DFT results

formula  space group  theory  density of states within about 0.4 eV of the Fermi energy [states/eV per atom]
CrMo2WC4  Imm2  DFT-PBEsol  0.259